formula, space group, method, result
SnSi4C5, "P3m1, #156", GGA-PBEsol, hole eff. mass (directional harmonic avg.) 0.606 mₑ; G_H 150.6 GPa; Young's modulus E in the Hill approximation 360.5 GPa; c11 422.7 GPa; c12 99.56 GPa
HgBe7S5Se3, P3m1, r2SCAN+SOC, hole eff. mass (directional harmonic avg.) 0.816 mₑ